At the r2SCAN+U+rVV10 level, the BFHO$_4$V (-221) surface (space group P-1) (remark: perhaps lowered by a distortion) shows a surface energy of 0.32 J/m^2.
At the DFT-r2SCAN level, the Ni$_5$Si$_4$ (010) surface (space group P2$_1$/m) (NM calculation) shows a surface energy of 1.81 J/m^2.
At the DFT-r2SCAN level, the (100) surface of TaBO4 (space group I41/a) shows a surface energy of 0.74 J/m^2.
At the DFT-r2SCAN level, the CoNbNiSi$_2$Ti (102) surface (space group Pmc2$_1$) (NM calculation) shows a surface energy of 2.47 J/m^2.
At the DFT-r2SCAN level, the Ga$_3$Pt (130) surface (space group Cmcm) shows a surface energy of 0.68 J/m^2.
According to r2SCAN+rVV10, the F$_5$RbSi (11-3) surface (space group Cm) has a surface energy of 0.14 J/m^2.
At the DFT-r2SCAN level, the Ba$_2$H$_6$Rh (110) surface (space group I4/mmm) (terminated at a different atomic plane) shows a surface energy of 0.49 J/m^2.
According to DFT-r2SCAN, the (101) surface of Ag2BiBrClF3 (space group P-1) (remark: perhaps lowered by a distortion) has a surface energy of 0.18 J/m^2.